Simulation summary

Compound, Space group, Case, Theory, Remark, Result
gas-phase dissociative electron attachment e⁻ + GaMe2(OH2) → GaMe(OH2)⁻ (as loosely held pieces) + CH3, -, -, CCSD(T)//ωB97X-D3(BJ), not checked against measurements, thermodynamic threshold energy at 0 K 1.41 eV
bare Ru(0001), -, "C atom (in C6H5S; bonded to 2 C and S, and to Ru of the surface) of reacted PhSH (split into C6H5S (on Ru) and H (on Ru)), coverage 0.99 per nm²", PBEsol ΔSCF on r2SCAN+rVV10 geometries, not checked against measurements; other products may be lower, "core-level C 1s binding-energy shift (relative to C bonded to 2 C and S in gaseous PhSH, after adding the adsorbate-free surface's work function) -1.27 eV"
hydroxylated m-HfO2(-111) with terminal and bridging OH coverages of 2.3 and 2.3 nm⁻², -, "C atom (in C6H15O3Si; bonded to 3 H and C; one of 3 alike) of the adsorbed product of the step O-H* + Si(OEt)4 → O-Si(OEt)3* + EtOH, surface coverage 0.76 nm⁻²", r2SCAN ΔSCF on r2SCAN+rVV10 geometries, not checked against measurements; the product may have lower forms, core-level C 1s binding-energy shift (relative to C bonded to 3 H and C in gaseous Si(OEt)4) -0.72 eV; initial-state part of the C 1s shift (relative to C bonded to 3 H and C in gaseous Si(OEt)4) 0.27 eV; final-state (screening) part of the C 1s shift (relative to C bonded to 3 H and C in gaseous Si(OEt)4) -0.99 eV
amorphous SiO2 with 4.1 OH per nm², -, "MoCl5 adsorbed on a full inhibitor layer of 1,2,4-triazole (bound by triazole + OH* → C2H2N3* + H2O; 3.4 per nm²), 1.45 nm² cell", transition-state theory on optB88-vdW//r2SCAN+rVV10, not checked against measurements; one patch of a glass that a learned potential made; the slab has a lower form; with estimated vibrations, activation energy for molecular desorption from the Arrhenius equation at 400 °C 1.49 eV; log10 of the rate constant for non-dissociative desorption in s⁻¹ at 250 °C 4.2; log10 of the rate constant for non-dissociative desorption in s⁻¹ at 400 °C 7.4; log10 of the rate constant for non-dissociative desorption in s⁻¹ at 550 °C 9.5
the gas-phase reaction BMe2(OH) → BMe2 + OH, -, -, a collision-limit estimate on ωB97M-V//PBE0-D3(BJ), not checked against measurements, common logarithm of an upper bound on the high-pressure-limit rate constant in s⁻¹ at 200 °C -50.5; common logarithm of an upper bound on the high-pressure-limit rate constant in s⁻¹ at 300 °C -38.4; common logarithm of an upper bound on the high-pressure-limit rate constant in s⁻¹ at 400 °C -29.9
H–Si(100)(2×1) with one Si–H bond per dimer atom, -, "intact adsorbed CH2, surface coverage 0.85 nm⁻²", r2SCAN on r2SCAN+rVV10 geometries, "at best metastable, as a reacted form is lower; a bond of the surface opens", adsorbate-induced VL shift vs. the surface before adsorption 0.07 eV
Si40C44H60 model of a-SiC:H at 42 at% H, -, "one CO molecule, closest guest–host pair C···H at 1.87 Å, in one cell's bottleneck centred 1.23 Å from the nearest atom of the glass without the guest", rev-vdW-DF2 on r2SCAN+rVV10 geometries, "not checked against measurements; the glass is a bond-switching model; for the intact gas, which may also react with the glass", "permeation activation energy EP (maximum along the most favorable pathway through the glass, measured from the free gas) 0.96 eV; percolation barrier for diffusion through the glass, measured from the deepest site 1.16 eV"
electron-impact polar dissociation of ScI gas to I⁻ + Sc⁺, -, -, ωB97M-V//ωB97X-D3(BJ), not checked against measurements; a ground state's spin is unsure, thermodynamic threshold energy at 0 K 6.43 eV
"H-terminated Si(001)-(2×1) apart from the reaction site, with one P atom in the nearest equivalent top-layer site not bonded to the reaction site", -, "reaction Si2H6(g) → SiH3* + SiH3* (dissociative adsorption) at the two atoms of one dimer (bare Si and bare Si), H-free P, 2.36 nm² cell", transition-state theory on r2SCAN+rVV10, this method missed its lab check on barriers, "log10 of the rate in s⁻¹ per unoccupied site for gas-phase reactant at 1 Torr crossing the barrier at 400 °C 1.5; log10 of the rate in s⁻¹ per unoccupied site for gas-phase reactant at 1 Torr crossing the barrier at 600 °C 1.7; log10 of the rate in s⁻¹ per unoccupied site for gas-phase reactant at 1 Torr crossing the barrier at 800 °C 1.9; log10 of the rate in s⁻¹ per unoccupied site for gas-phase reactant at 1 Torr crossing the barrier at 1000 °C 2.0; base-10 logarithm of the rate constant (s⁻¹) at 400 °C, with the adsorbed state as the initial state 9.2; base-10 logarithm of the rate constant (s⁻¹) at 600 °C, with the adsorbed state as the initial state 10.0"
wurtzite Al0.75Sc0.25N with O on 6.25% of the anion sites and compensating vacancies on 2.08% of the cation sites, -, "(0001) film at -3% biaxial strain, one quasi-random Al35Sc12N45O3 cell", HSE06 on r2SCAN+rVV10 geometries, this method missed its lab check, computed E_gap (counting any defect levels) 4.60 eV
otherwise uncovered (10-10) surface of GaN, -, "reaction C2H5* → H* + C2H4(g) (β-hydride elimination; the group's β H atom goes to a surface Ga atom that is two bonds from its site) at two bonded surface atoms (Ga-C2H5 and N-H), periodic surface cell, 1.32 nm²", transition-state theory on HSE06-D3(BJ)//r2SCAN+rVV10, not checked against measurements; the products lie above the transition state, log10 of k in 1/s for the activated step at a temperature of 700 °C 5.1; log10 of k in 1/s for the activated step at a temperature of 900 °C 6.5; log10 of k in 1/s for the activated step at a temperature of 1100 °C 7.5
a-Al2O3 (7.2 OH/nm²), -, "B atom (bonded to 3 Cl, and to O of the surface) of intact adsorbed BCl3, surface coverage 0.90 nm⁻²", r2SCAN+rVV10, "one small patch, and a learned potential made the glass; the surface is metastable, as it has a lower form; a bond of the surface opens", d_min(B–Cl) 1.83 Å; length of the longest boron–chlorine bond 1.89 Å; B–O bond length to the surface 1.49 Å; height above the topmost non-hydrogen atom of the adsorbate-free surface 0.6 Å
[SbF6]⁻ in aqueous solution, -, "octahedrally coordinated, singlet spin state", B3LYP-D4/C-PCM with no outer waters, -, ZPVE 32.1 kJ mol⁻¹; harmonic wavenumber of the symmetric Sb–ligand stretch 586 cm-1; Sb coordination number 6
InGaZnO4, P2/m, "selenium-on-oxygen substitution (Se_O), ordered cation arrangement, at the O site with 1 Ga and 3 In nearest neighbours, mean distance 2.15 Å, net magnetization 1 μB in charge state +1 and 0 μB in charge state 0, metastable structure in charge state +1", r2SCAN + one-dimensional multiphonon theory with HSE06 coupling, "one charge is never the lowest (negative U); other routes probably dominate; depends on where the coupling is taken; such values missed their lab check badly, and real capture can be far faster", σn(T = 300 K) for direct multiphonon capture of an electron at a defect of charge +1 1.5e-21 cm²
the gas-phase dissociation Si(nPr)(OMe) → Si(OMe) + nPr, -, -, r2SCAN-D4//ωB97X-D3(BJ), not checked against measurements, bond cleavage energy at 0 K 2.71 eV
"gas-to-solid reaction forming one PtSi(s) from PtCl2(CO)2(g) and 4 SiH3Cl(g), with 3 SiCl2(g), 2 CO(g) and 6 H2(g) as by-products", -, -, CCSD(T) with measured sublimation enthalpies and rev-vdW-DF2's formation energy of the solid, -, reaction enthalpy at 298 K 1.52 eV